Simulation summary

Calculations on Ti2GeC MAX phase in P6_3/mmc, No. 194 with revPBE yield a formation energy from the elements of -0.79 eV per atom.

Calculations on rhombohedral trinickel disulphide with revTPSS yield a formation energy from the elements of -0.29 eV per atom. In the lab, it shows a formation enthalpy of -216.3 kJ/mol (hexagonal, 298 K).

Calculations on cubic germanium(II) telluride in Fm-3m, No. 225 with DFT-LDA yield a formation energy from the elements of -0.08 eV per atom. In the lab, GeTe (R3m) shows a formation enthalpy of -33.5 kJ/mol.

Calculations on Pb2RbCl5 in P2_1/c, No. 14 with r2SCAN meta-GGA yield a formation energy from the elements of -1.63 eV per atom.

Calculations on chromium(III) oxide chloride (CrOCl) in Pmmn, No. 59 with vdW-DF-cx yield a formation energy from the elements of -1.69 eV per atom. Measurements on it find a formation enthalpy of -566.47 kJ/mol (298 K).

Calculations on V4Ba2Te3O18 in C2/c, No. 15 with revPBE (remark: it relaxed far from the starting structure) yield a formation energy from the elements of -1.98 eV per atom.

Calculations on spinel zinc gallium oxide with optB88-vdW yield a formation energy from the elements of -1.96 eV per atom.

With DFT (PBEsol), we obtain for dicobalt boride (Co2B) in I4/mcm, No. 140 a formation energy from the elements of -0.31 eV per atom.